{"formula": "Sr2STe", "sg": "R3m", "xc": "DFT-r2SCAN", "wavenumber of the lowest-lying optical phonon at the Brillouin zone centre (negative if imaginary) [cm⁻¹]": 92.44, "mean phonon thermal conductivity κph at a temperature of 300 K [W/(m·K)]": 3.154, "phonon thermal conductivity κph in the plane normal to c at 300 K [W/(m·K)]": 3.281, "lattice thermal conductivity in the c direction at 300 K [W/(m·K)]": 2.899, "directionally averaged lattice thermal conductivity at 300 K without isotope scattering [W/(m·K)]": 3.195}
{"formula": "NbTi3Si4", "sg": "Pmm2", "xc": "DFT-PBEsol", "near-Fermi-level density of states (DOS, window half-width ≈ 0.2 eV) [states/eV per atom]": 0.489, "VRH shear modulus G [GPa]": 88.46, "aggregate Young's modulus Y (VRH) [GPa]": 222.9, "Voigt-Reuss-Hill Poisson ratio ν_VRH": 0.260, "polycrystalline longitudinal elastic wave velocity vl [km s⁻¹]": 7.476, "transverse sound velocity vt of the polycrystalline aggregate [km s⁻¹]": 4.259}
{"formula": "Ti2IrB2", "sg": "P4/mbm", "xc": "DFT (LDA)", "theoretical Eg [eV]": 0.00}
{"formula": "NbPb2CGe2", "sg": "I-4m2", "xc": "DFT-HSE06", "formation energy per atom [eV/atom]": 0.98}